DFT results

[SevenNet-l3i5 (machine-learned potential)] WNb2Mo3Co7 in R3m: volume = 13.1 Å³/atom
[PBE+U] Cs3F7Ni2 in I4/mmm: largest spin moment on one atom = 1.830 μB